DFT (r2SCAN) gives the neutral aluminum vacancy (VAl) in CuAlSiSe₄ in I4̄ (35-atom supercell, elemental reference states) (remark: doubtful: it includes the strain energy of another functional's geometry) an E_f of 4.18 eV. DFT-PBE predicts that K₅Sr₂P₃ in I4/mmm has a Debye temperature ΘD from the average sound velocity of 232.0 K. DFT-PBE gives GaAlP₂(010) surface in Pmc2₁ (thickness t = 20.2 Å) a surface energy per unit area of 0.62 J m-2. r2SCAN+rVV10 predicts that Ni₂GeSi(010) surface in Pmc2₁ (thickness t = 5.6 Å) has a surface energy per unit area of 2.40 J m-2. DFT-PBEsol predicts that a molybdenum atom occupying a tungsten lattice site (MoW) in NbWC in P3m1 (1 out of 9) has a DOS near EF (about ±0.4 eV) of 0.378 states/eV per atom. PBE+D3(BJ) gives Ge substituting for N (site 1 of 2) in beta-Si3N4 in P63/m (1 in 16) (remark: doubtful) a calculated largest gap near EF of 1.197 eV. When undoped Si3N4 (amorphous) is measured, the band gap is 5.0 eV (298 K). DFT-PBE predicts that NaLiS₂ in P3m1 has a direction-averaged hole mass mh (harmonic mean) of 1.556 m0. MACE-MPA-0 (machine-learned potential) predicts that a cadmium atom occupying an aluminum lattice site (CdAl) in AlB₂N₃ in I4̄m2 (1 out of 5) has a substitution energy E_sub of 5.71 eV. MACE-MPA-0 (machine-learned potential) gives CdZnSSe(112̄0) surface in P3m1 (thickness t = 8.2 Å) a surface energy per unit area of 0.17 J m-2. DFT-PBE gives Ca₂F₃Cl(112̄0) surface in R3m (thickness t = 3.9 Å) an average nearest-neighbor distance of 2.276 Å, a z_max − z_min of the slab's atomic positions of 2.358 Å and a minimum atomic pair distance r_min of 2.152 Å. DFT-PBEsol predicts that a zirconium atom occupying a titanium lattice site (ZrTi) (site 3 of 3) in Ti₃Ta₅C₄ in P3m1 (doped with 11.1% zirconium) has an a of 3.055 Å, a cell parameter along the c axis of 19.68 Å, an average nearest-neighbor distance at the 6-coordinate dopant site of 2.248 Å and a per-atom volume change ΔV/V0 of 1.277 %. DFT (LDA) gives Pt₂GeSi(010) surface in Pmc2₁ (thickness t = 6.0 Å) a work function φ of 5.03 eV. DFT-PBE predicts that the neutral oxygen vacancy (VO) (site 3 of 3) in Ruddlesden–Popper Ba₃Zr₂O₇ (24-atom supercell, elemental reference states) has an E_f of 6.03 eV. HSE06@PBE predicts that MgCdZn₂S₄ in P3m1 has a calculated minimum direct energy gap of 2.741 eV. PW91 predicts that PdNiGe₂(010) surface in P2₁/m (thickness t = 3.6 Å) has a work function φ of 4.66 eV. optB88-vdW predicts that FePd₂Co₃Ni₃ in P31m (remark: doubtful: it includes the strain energy of another functional's geometry) has a ΔHf of 0.06 eV per atom. RPBE+D3 predicts that CdAlGaTe4 in I-4 has a calculated bandgap of 1.49 eV. vdW-DF-cx gives MoN(112̄0) surface in P6₃/mmc (thickness t = 4.3 Å) (remark: doubtful) a DOS near EF (about ±0.2 eV) of 0.465 states/eV per atom. DFT-PBEsol predicts that a neutral Pb vacancy in MgPbO2 in P4/nmm (32-atom cell, from the pure elements) has an E_f of 4.20 eV. WC predicts that a film with its surfaces parallel to the (110) planes of TiAl (~10 Å thick ({100} of the parent cubic lattice), outermost Al replaced by Ge) has a DOS near EF (about ±0.2 eV) of 0.806 states/eV per atom. r2SCAN+rVV10 gives Cd substituting for Pb (next to 13 Li and 1 Pb) in Li7Pb2 in Cmmm (1 in 8) (remark: doubtful) a substitution energy E_sub of 0.78 eV. DFT (LDA) gives a sulfur atom occupying a selenium lattice site (SSe) (site 1 of 3) in Sb₂TeSe in P3m1 (1 out of 12) (remark: doubtful: it includes the strain energy of another functional's geometry) a substitution energy E_sub of -0.04 eV. PBE+D3(BJ) gives the neutral tellurium vacancy (VTe) (next to 3 W) in TaW₃S₆Te₂ in P3m1 (36-atom host supercell) an average outward movement of the atoms coordinating the defect site of -0.077 Å and a largest atomic shift in the host crystal of 0.098 Å. SevenNet-0 (machine-learned potential) gives Ge₂SiN₄ in Cc an atomic volume of 10.9 A^3/atom. rev-vdW-DF2 gives LiMgAs(100) surface in P4/nmm (thickness t = 11.8 Å) a work function φ of 3.91 eV. DFT-PBEsol gives Pd2GeSi in Pmn21 (under -3% of biaxial strain in the (010) plane (on the ordered crystal's own axes)) a DOS near EF (about ±0.4 eV) of 0.255 states/eV per atom. PBE+D3(BJ) predicts that beta-InSe in P6₃/mmc (with -4.5% equibiaxial strain applied parallel to (0001)) has an a of 3.852 Å and a cell parameter along the c axis of 17.21 Å. In the lab, unstrained InSe (β, P63/mmc) shows a = 4, c = 16.62 Å (exfoliated flakes, X-ray diffraction). DFT (r2SCAN) predicts that AlInN₂ in Cm has an a of 12.12 Å, a length of lattice vector b of 3.305 Å and a cell parameter along the c axis of 5.782 Å. DFT (r2SCAN) predicts that t-ZrO₂(100) surface (thickness t = 7.2 Å) (remark: doubtful: the cells may differ in a second way, such as a distortion that only some of them made, so their differences needn't come from the stated change) has a surface energy per unit area of 1.20 J m-2. Experiment gives ZrO2 (tetragonal, P42/nmc) a mean surface energy of 0.9 J/m² (nanostructure, surface enthalpy, nanocrystalline samples, area from XRD crystallite size, oxide melt solution calorimetry). DFT (r2SCAN) gives the (110) surface of Ru2PtNi in P4mm (5.7 Å film) a work function φ of 5.02 eV. PBE+D3(BJ) predicts that neutral antisite tin on the sulfur sublattice (SnS) in SnPtSSe₃ in P3m1 (24-atom supercell, elemental reference states) has an E_f of 1.32 eV. DFT-PBEsol predicts that W₄GaS₈(001) surface in F4̄3m (thickness t = 4.9 Å) has a DOS near EF (about ±0.2 eV) of 0.388 states/eV per atom.